Computed values

We ran TASK on a Si dangling bond (backed by two Si and one Ge, a model of the Pb1 centre) with added S near the interface of Si0.75Ge0.25(001)/SiO2 interface with Si0.75Ge0.25 pseudomorphically strained to Si (within Si0.75Ge0.25, 1.0 Å from interface no. 1) (remark: one site in one model; one charge is only metastable; a lower structure may be missing; the passivant also bonds to other atoms; its rebonding leaves an atom further out short of a bond; its depth differs with its charge; the same calculation in HSE06 missed its lab check) and found that its thermodynamic charge-state transition energy (+1/0) from the valence band top of Si0.75Ge0.25 is -0.24 eV.